[r²SCAN ΔSCF] amorphous In-Ga-Zn oxide (In:Ga:Zn = 5:1:6), Zn atom (neighbours O at 1.88, 1.94 and 2.11 Å; H at 1.62 Å; nearest metal Zn at 2.72 Å; 1.62 Å from the defect) at interstitial H (charge -1; as H on metal; nearest metals Zn at 1.6 Å, In at 2.0 Å, Zn at 3.0 Å, Ga at 3.1 Å and Zn at 3.2 Å) (remark: not checked against measurements; a learned potential made the glass; usually not the lowest form at this charge; without the cell's charged background, about 0.2 eV higher per unit of positive charge): Zn 2p core-level shift (CLS) from the mean Zn binding energy in the pristine film = 0.08 eV
[LAK ΔSCF on r²SCAN geometries] InGaZnO4 in a low-density amorphous state at 5.53 g/cm³, Zn atom (neighbours O at 1.89, 1.95, 2.01 and 2.02 Å; nearest metal In at 2.93 Å), undefected host, quenched structure no. 8 (remark: not checked against measurements; a learned potential made the glass): Zn 2p core-level shift (CLS) from the mean Zn binding energy in the pristine film = -0.39 eV
[r²SCAN ΔSCF] amorphous In-Zn-O with In:Zn = 2:1, Zn atom (neighbours O at 1.90, 1.92 and 2.00 Å; H at 1.76 Å; nearest metal Zn at 3.13 Å; 1.76 Å from the defect) at an O vacancy holding one H (charge +1; as H on metal; the missing O was bonded to 3 In and 1 Zn; nearest metals Zn at 2.2 Å, In at 2.2 Å, In at 2.3 Å, In at 2.3 Å and Zn at 3.4 Å) (remark: not checked against measurements; a learned potential made the glass; without the cell's charged background, about 0.2 eV higher per unit of positive charge): Zn 2p core-level shift (CLS) from the mean Zn binding energy in the pristine film = 0.18 eV
[PBEsol ΔSCF on r²SCAN geometries] B4 zinc(II) oxide, As atom occupying a Zn lattice site (As_Zn), charge +3, atom: Zn with 4 O at 1.92 to 2.24 Å, 3.4 Å from the defect (remark: such values missed their lab check, which had only other elements): ΔEB(Zn 2p) relative to the perfect crystal = 1.44 eV
[r²SCAN ΔSCF on HSE06 geometries] amorphous SiO2 on amorphous InGaZnO4, Zn atom (bonded to 5 O at 1.96 to 2.28 Å; 0.3 Å into the amorphous InGaZnO4 from the interface) in a stack (remark: atoms' shifts narrowly missed their lab check; one small model of the interface): Zn 2p XPS peak shift towards higher binding energy from the average position inside the amorphous InGaZnO4 = -0.02 eV
[r²SCAN ΔSCF] amorphous In-Ga-Zn oxide (In:Ga:Zn = 4:2:3), Zn atom (neighbours O at 1.84, 1.91, 2.02 and 2.18 Å; nearest metal In at 2.98 Å; 3.22 Å from the defect) at interstitial H (charge +1; as a hydroxyl; nearest metals In at 2.7 Å, Ga at 2.7 Å, In at 2.8 Å, In at 2.8 Å and Ga at 3.2 Å) (remark: not checked against measurements; a learned potential made the glass; without the cell's charged background, about 0.2 eV higher per unit of positive charge): Zn 2p core-level shift (CLS) from the mean Zn binding energy in the pristine film = 0.43 eV
[HSE06 ΔSCF on r²SCAN geometries] amorphous In-Zn-O with In:Zn = 1:3, Zn atom (with a share of the trapped electrons; neighbours O at 1.96, 2.02 and 2.13 Å; nearest metal Zn at 2.54 Å; 1.44 Å from the defect) at an O vacancy (charge 0; the missing O was bonded to 1 In and 3 Zn; nearest metals Zn at 1.4 Å, Zn at 1.8 Å, In at 2.0 Å, Zn at 2.5 Å and Zn at 3.1 Å) (remark: not checked against measurements; a learned potential made the glass; the structure isn't a minimum in HSE06): Zn 2p core-level shift (CLS) from the mean Zn binding energy in the pristine film = -0.02 eV
[HSE06 ΔSCF on r²SCAN geometries] amorphous Ga-Zn-O with Ga:Zn = 1:2, Zn atom (neighbours O at 2.00, 2.03 and 2.03 Å; H at 1.60 Å; nearest metal Zn at 2.79 Å; 1.6 Å from the defect) at interstitial H (charge -1; as H on metal; nearest metals Zn at 1.6 Å, Zn at 1.8 Å, Zn at 2.8 Å, Zn at 3.2 Å and Ga at 3.3 Å) (remark: not checked against measurements; a learned potential made the glass; usually not the lowest form at this charge; includes a lasting rearrangement of the glass; without the cell's charged background, about 0.2 eV higher per unit of positive charge): Zn 2p core-level shift (CLS) from the mean Zn binding energy in the pristine film = 0.48 eV
[HSE06 ΔSCF on r²SCAN geometries] a-In–Ga–Zn–O with cation ratio In:Ga:Zn = 1:3:2, Zn atom (neighbours O at 1.90, 2.09, 2.11 and 2.43 Å; H at 1.67 Å; nearest metal In at 2.94 Å; 1.67 Å from the defect) at an O vacancy holding one H (charge -1; as H on metal; the missing O was bonded to 1 In and 2 Ga; nearest metals Ga at 1.5 Å, Ga at 1.7 Å, In at 2.7 Å, Zn at 3.1 Å and In at 3.5 Å) (remark: not checked against measurements; a learned potential made the glass; metals trap two of the electrons, and in HSE06 such forms are almost never as stable as charge +1; without the cell's charged background, about 0.2 eV higher per unit of positive charge): Zn 2p core-level shift (CLS) from the mean Zn binding energy in the pristine film = 0.10 eV
[HSE06 ΔSCF on r²SCAN geometries] amorphous Ga-Zn-O with Ga:Zn = 1:5, Zn atom (with a share of the trapped electrons; neighbours O at 1.95, 2.08 and 2.09 Å; nearest metal Zn at 2.49 Å; 1.3 Å from the defect) at an O vacancy (charge 0; the missing O was bonded to 1 Ga and 3 Zn; nearest metals Zn at 1.3 Å, Zn at 1.6 Å, Zn at 1.8 Å, Ga at 2.3 Å and Zn at 3.3 Å) (remark: not checked against measurements; a learned potential made the glass): Zn 2p core-level shift (CLS) from the mean Zn binding energy in the pristine film = 0.27 eV
[HSE06 ΔSCF on r²SCAN geometries] a-In–Ga–Zn–O with cation ratio In:Ga:Zn = 10:1:1, Zn atom (neighbours O at 1.96, 2.04, 2.07, 2.07 and 2.39 Å; nearest metal In at 2.97 Å; 2.18 Å from the defect) at interstitial H (charge +1; as a hydroxyl; nearest metals Zn at 2.2 Å, In at 2.5 Å, In at 2.6 Å, In at 2.7 Å and In at 2.9 Å) (remark: not checked against measurements; a learned potential made the glass; without the cell's charged background, about 0.2 eV higher per unit of positive charge): Zn 2p core-level shift (CLS) from the mean Zn binding energy in the pristine film = 0.14 eV
[LAK ΔSCF on r²SCAN geometries] a-In–Ga–Zn–O with cation ratio In:Ga:Zn = 2:1:2, Zn atom (neighbours O at 1.98, 2.02 and 2.08 Å; H at 1.59 Å; nearest metal Ga at 2.78 Å; 1.59 Å from the defect) at an O vacancy holding two H (charge 0; as two H on metals; the missing O was bonded to 2 In, 1 Ga and 1 Zn; nearest metals Zn at 1.9 Å, In at 2.2 Å, Ga at 2.3 Å, In at 2.6 Å and Zn at 3.1 Å) (remark: not checked against measurements; a learned potential made the glass; includes a lasting rearrangement of the glass): Zn 2p core-level shift (CLS) from the mean Zn binding energy in the pristine film = 0.72 eV
[r²SCAN ΔSCF on HSE06 geometries] a-HfO2/a-InGaZnO4 stack, Zn atom (bonded to 4 O at 1.88 to 2.17 Å; at the interface) in a stack (remark: atoms' shifts narrowly missed their lab check; one small model of the interface): Zn 2p XPS peak shift towards higher binding energy from the average position inside the amorphous InGaZnO4 = -0.09 eV
[PBEsol ΔSCF on r²SCAN geometries] diamond cubic Si (Fd-3m), Zn on Si's site next to interstitial Na, charge -1, atom: Zn with 4 Si at 2.28 to 2.45 Å and 1 Na at 2.46 Å, part of the defect (remark: such values missed their lab check, which had only other elements; one k-point can split like atoms by about 0.3 eV): Zn 2p binding energy minus that of zinc substituting for silicon in charge state -2 = 0.45 eV
[r²SCAN ΔSCF] a-In–Ga–Zn–O with cation ratio In:Ga:Zn = 3:1:1, Zn atom (with a share of the trapped electrons; neighbours O at 1.95, 1.99 and 2.11 Å; nearest metal Ga at 2.34 Å; 3.88 Å from the defect) at interstitial H (charge -1; as a hydroxyl; nearest metals Zn at 2.3 Å, Zn at 2.4 Å, Ga at 2.5 Å, Ga at 2.6 Å and In at 2.6 Å) (remark: not checked against measurements; a learned potential made the glass; it may ionize in a larger cell; metals trap two of the electrons, and in HSE06 such forms are almost never as stable as charge +1; without the cell's charged background, about 0.2 eV higher per unit of positive charge): Zn 2p core-level shift (CLS) from the mean Zn binding energy in the pristine film = -0.15 eV
[LAK ΔSCF on r²SCAN geometries] a-In–Ga–Zn–O with cation ratio In:Ga:Zn = 2:1:1, Zn atom (neighbours O at 1.88, 1.89 and 1.90 Å; nearest metal Ga at 2.91 Å; 2.22 Å from the defect) at an O vacancy (charge +2; the missing O was bonded to 2 In and 2 Zn; nearest metals Zn at 2.2 Å, Zn at 2.4 Å, In at 2.5 Å, In at 2.7 Å and Ga at 2.9 Å) (remark: not checked against measurements; a learned potential made the glass; includes a lasting rearrangement of the glass; without the cell's charged background, about 0.2 eV higher per unit of positive charge): Zn 2p core-level shift (CLS) from the mean Zn binding energy in the pristine film = 0.45 eV